DFT results

Calculations on polar orthorhombic (Pca21) HfO2 with N on 3.12% of the anion sites and F on 3.12% of the anion sites (stress-free, Hf32O60N2F2 cell, single domain, axis 1 the long one and 3 along the polarization as counted from fluorite) with r2SCAN+rVV10 (remark: not checked against measurements) yield a stiffness matrix element C11 of 412 GPa, a stiffness matrix element C22 of 418 GPa, a stiffness matrix element C33 of 417 GPa, a stiffness matrix element C23 of 139 GPa, a stiffness matrix element C13 of 120 GPa and a stiffness matrix element C12 of 157 GPa.